Calculations on tetragonal Sn$_3$Ge$_2$C (space group I$\bar{4}$m2) (ε_[001] = -1%, uniaxial) with r2SCAN yield a lowest zone-center optical phonon frequency (negative if imaginary) of 51.63 1/cm.
Calculations on tetragonal Co$_2$RuAl$_3$ (space group P4/mmm) with r2SCAN yield a volume per atom of 12.0 Å^3/atom.
Calculations on tetragonal CaHfP (space group P4/nmm) with r2SCAN+rVV10 yield a ΔH$_f$ of -0.97 eV per atom.
Calculations on NiAs-type BaO (space group P63/mmc) with WC (remark: doubtful: it includes the strain energy of another functional's geometry) yield a ΔH$_f$ of -2.55 eV per atom. In experiments on BaO (NaCl type, Fm-3m), the formation enthalpy is -553.5 kJ/mol (298 K).
With SCAN, we obtain for Al7As2Sb5 (space group R3m) (+2% uniaxial strain along [11-20], other dimensions held) a calculated band gap E$_g$ of 0.54 eV.
With PBEsol, we obtain for orthorhombic Ti$_3$VC$_2$N$_2$ (space group Cmmm) a volume per atom of 9.3 Å^3/atom.
With LDA, we obtain for trigonal GaBP$_2$ (space group P3m1) (+3% (0001) biaxial strain) a volume per atom of 16.1 Å^3/atom.
With r2SCAN+rVV10, we obtain for trigonal CoPdNi$_4$ (space group P3m1) (ε_[11$\bar{2}$0] = +1.2%, uniaxial) a calculated band gap E$_g$ of 0.00 eV.
Calculations on orthorhombic ordered In$_{0.5}$Ga$_{0.5}$As$_{0.25}$P$_{0.75}$ (space group Pmm2) with PET-OMat-S (machine-learned potential) yield a ΔH$_f$ of -0.29 eV per atom.
With r2SCAN, we obtain for rhombohedral ScTaO$_2$ (space group R3m) a DOS within ~0.2 eV of E$_F$ of 0.293 states/eV per atom, an average Fermi velocity of 3.162 10⁵ m/s, an intraband plasma frequency ω$_p$ (isotropic average) of 2.584 eV, a basal-plane Drude plasma energy ħω_p of 3.047 eV, an intraband plasma frequency ω$_p$ (E ∥ c) of 1.212 eV and a product of resistivity and electron mean free path, averaged over directions of 25.56 10⁻¹⁶ Ω m².
Calculations on tetragonal Zr$_7$Au (space group P4/mmm) (at the lattice parameters of Nb$_7$Au) with PBEsol yield an intrinsic resistivity at 300 K of 36.7 micro-ohm cm.
Calculations on monoclinic HfZrTiSe$_4$S$_2$ (space group Cm) with rVV10 yield a largest normal-mode wavenumber at the simulation cell's Brillouin-zone center of 306.3 1/cm.
Calculations on tetragonal ordered AlAs$_{0.5}$Sb$_{0.5}$ (space group P$\bar{4}$m2) (-1.2% (001) biaxial strain) with PET-OMAD-S (machine-learned potential) yield a strain energy of 1.999 meV atom⁻¹ and an average in-plane stress (tensile positive) of -1.023 GPa.
Calculations on cubic LaRhTe (space group F$\bar{4}$3m) with B3LYP yield a calculated band gap E$_g$ of 1.73 eV.
Calculations on trigonal CV$_2$ (space group P$\bar{3}$m1) (under +3.6% shear between [0001] and [1$\bar{1}$00]) with AM05 yield a DOS within ~0.2 eV of E$_F$ of 0.545 states/eV per atom, an average Fermi velocity of 2.462 10⁵ m/s, a strain energy of 0.266 meV atom⁻¹ and a tangential stress of -0.206 GPa.
Calculations on tetragonal CaCu$_2$SiTe$_4$ (space group I$\bar{4}$2m) with LDA (remark: without LO-TO splitting) yield a highest-frequency Γ mode without LO–TO splitting of 356 1/cm.
Calculations on cubic MnNi$_3$S$_4$ (space group P$\bar{4}$3m) (-0.75% (110) biaxial strain) with PET-OMat-S (machine-learned potential) yield a volume per atom of 17.0 Å^3/atom.
Calculations on tetragonal CaRu$_2$GeAs (space group I4mm) ((100) biaxial strain, ε$_∥$ = +1%, ε$_⊥$ = 0) with optB88-vdW yield a DOS within ~0.2 eV of E$_F$ of 0.575 states/eV per atom, a strain energy of 2.618 meV atom⁻¹ and an average in-plane stress (tensile positive) of 2.179 GPa.
Calculations on orthorhombic Sr$_2$Mg$_2$PdPtSi$_4$ (space group C222) with HSE06 yield a volume per atom of 19.5 Å^3/atom.
With SCAN, we obtain for cubic ordered Mg$_{0.25}$Zn$_{0.75}$S (space group P$\bar{4}$3m) (-1.5% (001) biaxial strain) a volume per atom of 19.9 Å^3/atom.
Calculations on tetragonal Cu$_2$Se (space group P4$_3$2$_1$2) with r2SCAN yield a lowest zone-center optical phonon frequency (negative if imaginary) of 44.45 1/cm.
With HSE06, we obtain for orthorhombic ZnAs$_2$ (space group Pna2$_1$) (at the lattice parameters of ZnP$_2$) a mean distance to the closest neighbouring atom of 2.308 angstrom and a mean As-site bond distance (CN = 4) of 2.334 angstrom.
Calculations on rhombohedral PbSnTe$_2$ (space group R3m) with optB88-vdW yield a calculated band gap E$_g$ of 0.36 eV.
With mBEEF, we obtain for rhombohedral AlBP$_2$ (space group R3m) (P = 6 GPa) a volume per atom of 15.1 Å^3/atom.